InGa3As4 in P-4m2
functional: DFT-PBE
remark: doubtful: it includes the strain energy of another functional's geometry
heat of formation: -0.29 eV per atom

ordered PbS0.5Se0.5, sheet, +2% uniaxial strain along a shortest lattice vector
functional: DFT-PBEsol
theoretical lowest direct band-gap energy E_dir: 1.231 eV

SnMoSe4, sheet, on the lattice of SnMoS4
functional: DFT (LDA)
electron work function: 5.24 eV

hexagonal LaCu3Sn2 in P6/mmm
functional: DFT-PBE
volumetric mass density: 7.673 g/cm³
⟨dNN⟩: 2.794 Å
lattice parameter a: 5.829 Å
c lattice constant: 4.170 Å
average Cu-site bond length (8 nearest neighbors): 2.797 Å